Computed values

tetragonal ZrSi5N8 (No. 82), uniaxial strain ε = -1.6% along [100] by HSE06@PBE → computed energy gap 4.35 eV
Pb5C4Ge (P3m1), at 3 GPa by r2SCAN+D3(BJ) → computed energy gap 0.00 eV
PbFCl-type ZrOS, under biaxial strain of -3.6% in the (110) plane by PBEsol → computed energy gap 0.47 eV
orthorhombic SnSi5 (No. 44) by PBE0@PBE → computed energy gap 1.49 eV